Computed values

## ZrV(PO4)2 (space group C2/m, No. 12)
HSE06 hybrid DFT results
theoretical minimum vertical gap between the valence and conduction bands: 2.46 eV

## Bi2CdCoO6 (space group P1, No. 1)
r2SCAN+U results
theoretical minimum vertical gap between the valence and conduction bands: 1.30 eV
theoretical SOC-corrected band gap: 1.15 eV